{"formula": "Sc5Pt4In", "sg": "No. 123", "xc": "PET-OMat-S (machine-learned potential)", "compression modulus [GPa]": 110}
{"formula": "TiCo2NiSi5", "sg": "No. 156", "xc": "MACE-MPA-0 (machine-learned potential)", "elastic modulus C44 [GPa]": 55.37, "isotropic Poisson ratio (VRH)": 0.342, "vL (polycrystal) [km/s]": 7.068, "S-wave velocity of the polycrystalline material [km/s]": 3.461, "Debye temperature from elastic constants [K]": 484.8}
{"formula": "Ga2B2P3Sb", "sg": "No. 160", "case": "+1.5% biaxial strain in the (0001) plane", "xc": "vdW-DF-cx", "calculated Eg (direct) [eV]": 0.448}
{"formula": "Al6Te2Se3S", "sg": "No. 156", "case": "-1% biaxial strain in the (0001) plane", "xc": "rev-vdW-DF2", "atomic volume [Å³/atom]": 26.1}
{"formula": "VZrPt2S8", "sg": "No. 156", "xc": "rev-vdW-DF2", "mean density of states in a window of roughly ±0.4 eV centred on EF [states/eV per atom]": 0.309, "spin polarization ratio near the Fermi energy [%]": 59.81, "highest spin magnetic moment among all atomic sites [μ_B]": 1.204}
{"formula": "NiIr7", "sg": "No. 139", "case": "on the lattice of NiCu7", "xc": "r²SCAN", "elastic modulus C33 [GPa]": 1234, "elastic modulus C44 [GPa]": 501.8, "isotropic Poisson ratio (VRH)": 0.308, "vL (polycrystal) [km/s]": 7.348, "S-wave velocity of the polycrystalline material [km/s]": 3.869, "Debye temperature from elastic constants [K]": 574.3}
{"formula": "Mo3Fe", "sg": "Pm-3n", "xc": "AM05", "magnetic moment per atom [μ_B/atom]": 0.51}
{"formula": "scheelite-type LuVO4", "sg": "I41/a", "case": "+0.8% biaxial strain in the (001) plane", "xc": "r²SCAN", "me* [m₀]": 2.27}
{"formula": "MgCd2Sn2Se5", "sg": "No. 166", "case": "R-3m order with 40% unlike pairs", "xc": "PET-OMAD-S (machine-learned potential)", "ΔE relative to the R3m ordered structure (20% unlike pairs) [meV atom⁻¹]": -0.352}
{"formula": "Hg2Cd2S3Te", "sg": "No. 99", "xc": "MACE-MPA-0 (machine-learned potential)", "atomic volume [Å³/atom]": 25.1}
{"formula": "NaMg4PAs2", "sg": "P4/mmm", "xc": "HSE06", "calculated Eg (direct) [eV]": 1.730}
{"formula": "CaZrO3", "sg": "R-3c", "xc": "v2-sregTM", "me* [m₀]": 0.71}
{"formula": "MgPd2Zn", "sg": "P4/mmm", "case": "P4/mmm order with 67% unlike pairs", "xc": "LDA", "remark": "doubtful: it includes the strain energy of another functional's geometry", "E − E(Fm-3m ordering) [meV atom⁻¹]": -13.98}
{"formula": "TaRuPd4", "sg": "F-43m", "xc": "HISS", "magnetic moment per atom [μ_B/atom]": 0.33}
{"formula": "MnFeCo3Ni3", "sg": "No. 12", "case": "on the lattice of MnFePd3Ni3", "xc": "PBEsol", "compression modulus [GPa]": 92}
{"formula": "CaGeCl4", "sg": "No. 12", "xc": "DD-RSH-CAM", "calculated band gap [eV]": 4.88}